With r²SCAN, we obtain for Co8Al3B6 [Cmmm] a formation energy per atom of -0.32 eV/atom. Calculations on orthorhombic TlPb$_2$Ta$_3$O$_{10}$ [#25] with r²SCAN yield a formation energy per atom of -2.47 eV/atom. Calculations on monoclinic ScBr$_3$Cl$_2$ [#12] with r2SCAN+rVV10 yield a formation energy per atom of -1.51 eV/atom. Calculations on BaB4O7 [P2/c] with r²SCAN yield a formation energy per atom of -2.73 eV/atom. Calculations on hexagonal Ba$_3$N [#193] with r2SCAN+D3 yield a formation energy per atom of -0.47 eV/atom. With r²SCAN, we obtain for monoclinic La$_2$Hg$_2$Cd$_{12}$Zn$_3$ [#12] a formation energy per atom of -0.23 eV/atom. Calculations on hexagonal Sc$_2$NS [#194] with r²SCAN yield a formation energy per atom of -2.12 eV/atom. With GGA-PBEsol, we obtain for hexagonal LuAuGe [#186] a formation energy per atom of -0.81 eV/atom.